Computed values

| Compound | System | Method | Result |
|---|---|---|---|
| intermediate in the aqueous oxidation of the Ge-Si bond of GeH2(OH)-SiH3 (a cluster model of SiGe) by HO2⁻ | 3 further explicit waters, etchant at 1 mol/L, multistep oxidation; at this point: with the bond whole | B3LYP-D4/C-PCM | Ge-Si distance (bond to the leaving group) 2.401 Å |
| fourth transition state in the aqueous oxidation of the Ge-Si bond of Ge(OH)3-SiH3 (a cluster model of SiGe) by H2O2 | 3 further explicit waters, etchant at 1 mol/L, multistep oxidation; at this point: Si-O breaks and H transfer | B3LYP-D4/C-PCM | Ge-Si distance (bond to the leaving group) 4.958 Å; magnitude of the imaginary frequency 569 cm-1 |